Simulation summary

NaAg4Br5 (I4/mmm)
functional: PET-OMat-S (machine-learned potential)
E_form: -0.68 eV/atom

MgZn₄Se₂Te₃ (I4̄m2)
functional: SevenNet-0 (machine-learned potential)
bulk elastic modulus: 45 GPa

MgAl₂Te₄ (R3̄m)
functional: BEEF-vdW
E_form: -0.54 eV/atom

CsGaPH (P3m1)
functional: r²SCAN+D4
electron band mass: 0.17 m0

CNH₆F (R3m), under biaxial strain of +0.5% in the (0001) plane
functional: rVV10
volume per atom: 8.4 Å3/atom

Ta2WMoC4 (Amm2)
functional: r²SCAN
volume per atom: 10.9 Å3/atom

SrAu₂GaSn (Imm2)
functional: optB88-vdW
volume per atom: 24.2 Å3/atom

Pb₂SnF₈ (C2/m)
functional: RS-DDH
calculated smallest direct gap: 7.610 eV